We ran DFT-HSE06 on the P_S defect in zinc blende ZnS (space group F4̄3m) (net spin 0 μB at charge +3 and 1 μB at charge +2) (remark: it has rearranged away from the named sites; one charge is never the lowest (negative U)) and found that its mass-weighted displacement ΔQ between the charge states (+3/+2) is 8.42 amu^½ Å and its largest displacement of an atom between the charge states (+3/+2) is 0.70 Å.
When P_Si–V_Si in quartz (SiO₂) (space group P3₂21) (net spin 1 μB at charge -2 and 0 μB at charge -3, in a metastable form at charge -2) is calculated with DFT-r2SCAN (remark: one charge is never the lowest (negative U); an unsure charge correction; less sure for a partly filled level), the mass-weighted displacement ΔQ between the charge states (-2/-3) is 2.67 amu^½ Å and the largest displacement of an atom between the charge states (-2/-3) is 0.23 Å.